DFT results

With HSE06 hybrid DFT, we obtain for Cs2SrPb2Se4 in No. 12 a transverse speed of sound in a polycrystal of 1.228 km/s and an elastic Debye temperature of 121.9 K. Calculations on Ga2Al3N3As2 in Imm2 with DFT (PBEsol) yield a transverse speed of sound in a polycrystal of 3.613 km/s and an elastic Debye temperature of 489.2 K. Calculations on Sr2Au2ZnSi5 in No. 38 with r2SCAN meta-GGA yield a transverse speed of sound in a polycrystal of 2.389 km/s and an elastic Debye temperature of 293.9 K. With PET-OMAD-S+D3(BJ) (machine-learned potential), we obtain for Li2Ga2SeSTe2 in P1 a transverse speed of sound in a polycrystal of 1.831 km/s and an elastic Debye temperature of 212.2 K. With DFT (PBEsol), we obtain for Ba2ZnO2BrCl in No. 8 a transverse speed of sound in a polycrystal of 1.891 km/s and an elastic Debye temperature of 220.3 K. Calculations on BiSbIn2O6 in No. 31 with DFT (PBEsol) yield a transverse speed of sound in a polycrystal of 2.594 km/s and an elastic Debye temperature of 363.3 K. With DFT (PBEsol), we obtain for Nb2VMn3Al6 in Imm2 a transverse speed of sound in a polycrystal of 3.249 km/s and an elastic Debye temperature of 456.6 K. Calculations on Mg2Au4SeS7 in No. 1 with PET-OMat-S (machine-learned potential) yield a transverse speed of sound in a polycrystal of 1.952 km/s and an elastic Debye temperature of 238.6 K. Calculations on Al5P2SbAs2 in No. 5 with GFN1-xTB (tight binding) yield a transverse speed of sound in a polycrystal of 2.960 km/s and an elastic Debye temperature of 351.6 K. With MACE-MPA-0 (machine-learned potential), we obtain for Fe3CoB2 in No. 42 a transverse speed of sound in a polycrystal of 4.443 km/s and an elastic Debye temperature of 706.9 K. With DFT (PBEsol), we obtain for ScCuMnGe2 in I-4m2 a transverse speed of sound in a polycrystal of 2.624 km/s and an elastic Debye temperature of 350.8 K. With WC, we obtain for CdZn3S3Se in Pmm2 a transverse speed of sound in a polycrystal of 2.285 km/s and an elastic Debye temperature of 276.6 K.